First-principles data

La₄GeTe₂Se (P2/m, monoclinic) by r2SCAN+rVV10 → bulk modulus 63 GPa
Sb₁₆S₃ (R3̄m, rhombohedral) by r2SCAN+rVV10 → bulk modulus 40 GPa
La₂NiPtN (P2₁/m, monoclinic) by DFT-r2SCAN → bulk modulus 100 GPa
Co₂RuZnN (P4/mmm, tetragonal) by DFT-r2SCAN → bulk modulus 224 GPa
Ti₃NbMn₂ (P4/mmm, tetragonal) by DFT-r2SCAN → bulk modulus 125 GPa
Zr4InN (P2/m) by DFT-r2SCAN → bulk modulus 122 GPa
Sr₂RhIrZn₆ (R3̄m, rhombohedral) by DFT-r2SCAN → bulk modulus 69 GPa
CaIrPtGa₂ (P4/nmm, tetragonal) by DFT-r2SCAN → bulk modulus 127 GPa